First-principles data

DFT-r2SCAN run on orthoferrite YFeO3 finished: G-modulus = 88 GPa, Young's modulus of elasticity = 229 GPa
DFT-r2SCAN run on NdMnSi2 (space group Cmcm) finished: G-modulus = 68 GPa, Young's modulus of elasticity = 161 GPa